Computed values

PuTl3 (Pm-3m), +3% biaxial strain in the (111) plane by TM → net spin moment 0.00 μ_B/atom
Zr2TiPtSe8 (#10), at 4 GPa by DFT (LDA) → average DOS within approximately ±0.4 eV of the Fermi level 0.277 states/eV per atom
Zr2Au4Mg3 (P-3m1) by AM05 (remark: doubtful: it includes the strain energy of another functional's geometry) → formation enthalpy -0.48 eV/atom
Hf3V2C3N2 (#139) by DFT-HSE06 → volume per atom 10.8 Å^3/atom
Hf4NiGaN2 (#187), on the lattice of Hf4ZnGaN2 by PBEsol+DMFT → calculated bandgap energy 0.00 eV
TaPd2Cu (#123) by EAM (force field) → volume per atom 15.3 Å^3/atom
CuHg2AlSe4 (#8), +2% uniaxial strain along [001], other dimensions held by DFT-r2SCAN → E_strain 1.028 meV atom⁻¹, longitudinal stress in uniaxial tension (+) or compression (−) 0.296 GPa
RhCu3Ag2 (#38) by DFT-r2SCAN → formation enthalpy 0.14 eV/atom
NaHg (#221) by DFT (LDA) (remark: doubtful: it includes the strain energy of another functional's geometry) → E − E(Cmcm) 17.14 meV atom⁻¹
FeS6F2 (#2), spins ferromagnetic by r2SCAN+rVV10 → cell length a 3.650 Å, b-axis lattice constant 6.685 Å, c 6.976 Å, volumetric mass density 2.881 g/cm^3, average nearest-neighbor distance 1.998 Å
KGaC2O6 (#148) by DFT-HSE06 → calculated minimum direct band gap 6.602 eV, median of the optical transition energies 14.50 eV
Co2Ag3Ir3 (Amm2) by DFT-HSE06 → calculated bandgap energy 0.00 eV
silver antimony sulfide (#62), +1% biaxial strain in the (010) plane, other dimensions held by DFT-HSE06 → average nearest-neighbor distance 2.498 Å, smallest first-neighbour distance of silver 2.578 Å, maximum first-shell Ag–neighbour separation r_max 2.616 Å
CoAl2TeO8 (Cmmm) by MS1 → largest on-site spin moment 0.609 Bohr magnetons
sodium oxide (#227), +2% biaxial strain in the (111) plane by DFT-r2SCAN → E_strain 2.065 meV atom⁻¹, average in-plane stress (σxx + σyy)/2 (tensile > 0) 0.412 GPa
Ba3Ag3AlCd2Ge6 (#22) by DFT-r2SCAN → calculated bandgap energy 0.00 eV
BaAu4Bi4 (I4/m), on the lattice of CaAu4Bi4 by DFT-PBEsol → mean distance between the barium site and the 8 closest atoms 3.213 Å
ScTi4Al5 (P4/mmm), on the lattice of ScTi4In5 by DFT-PBEsol (remark: doubtful) → net spin moment 0.04 μ_B/atom
KV2S2O (P4/mmm), +0.8% biaxial strain in the (001) plane by HSE03 → net spin moment 0.00 μ_B/atom
iron antimonate (#109) by MACE-MPA-0 (machine-learned potential) (remark: without LO-TO splitting) → highest phonon wavenumber at q = 0 (without LO–TO splitting) 677 cm⁻¹
ZrMnIrSn (#216), on the lattice of TiMnIrSn by MACE-MPA-0 (machine-learned potential) → arithmetic mean of the Voigt and Reuss shear moduli 51.66 GPa, VRH-averaged elastic modulus E 145.2 GPa, C11 267.7 GPa, C12 249.6 GPa, C44 132.1 GPa, ν_VRH 0.405
CoWAs2 (#194) by PET-OMat-S (machine-learned potential) → arithmetic mean of the Voigt and Reuss shear moduli 71.50 GPa, VRH-averaged elastic modulus E 188.0 GPa, C11 221.0 GPa, C12 134.5 GPa, C13 133.6 GPa, C33 286.7 GPa
rutile TiO2 (P42/mnm) by MACE-MPA-0 (machine-learned potential) → formation enthalpy -3.18 eV/atom; vs experiment: formation enthalpy = -225 kcal/mol (rutile, 298 K)
CdGeZn2O4 (#10) by AM05 → directional harmonic mean hole mass ⟨1/mh*⟩⁻¹ 0.651 mₑ
HoFe3Cu2 (#191) by BLYP+U → average DOS within approximately ±0.2 eV of the Fermi level 1.172 states/eV per atom, spin polarization near EF -53.41 %, largest on-site spin moment 3.661 Bohr magnetons
CoPdNi (#44), -1.6% biaxial strain in the (001) plane by DFT-PBEsol → net spin moment 0.93 μ_B/atom
Pd2BiTe (#187) by MACE-MPA-0 (machine-learned potential) → arithmetic mean of the Voigt and Reuss shear moduli 22.78 GPa, VRH-averaged elastic modulus E 62.54 GPa, C11 110.0 GPa, C12 74.39 GPa, C13 60.74 GPa, C33 124.2 GPa
Cd4ZnS5 (I-4m2) by rSCAN (remark: doubtful: it includes the strain energy of another functional's geometry) → formation enthalpy -0.82 eV/atom
Cr4CP3 (#5), at 12 GPa by MS-B86bl → average DOS within approximately ±0.4 eV of the Fermi level 0.555 states/eV per atom
zincblende magnesium sulfide by G0W0+BSE → BSE refractive index at 589 nm 2.171; vs experiment: MgS (halite structure, Fm-3m): refractive index = 2.27 (at 589 nm)
Mn2Pt10AsP (I4/mmm), no spin by DFT-r2SCAN → cell length a 5.487 Å, c 14.04 Å, volumetric mass density 17.02 g/cm^3, average nearest-neighbor distance 2.555 Å
nitrogen (#167), at 0.5 GPa by r2SCAN+D3(BJ) (remark: doubtful: the pseudopotential, basis or grid may have caused an error) → volume per atom 17.7 Å^3/atom